Crystal & Space group & Theory & Result \\
\hline
C12H12Ag2N8Zn & P-421c & r²SCAN+rVV10 & m*_DOS (electrons) 8.6 m₀; effective density of states at the conduction band edge at 300 K 6.3e+20 per cm³; energy difference between the first and second conduction bands 0.00 eV; hole effective mass mh* 1.4 m₀; density of states effective mass of holes 4.8 m₀; valence-band effective DOS at 300 K 2.7e+20 per cm³ \\
LiCaBr3 & #11 & r²SCAN with spin–orbit coupling & SOC-induced valence-band spin splitting 0.00 meV; VB spin-splitting coefficient α 0.00 eV Å; SOC-induced conduction-band spin splitting 0.00 meV; spin-splitting coefficient αCB 0.00 eV Å \\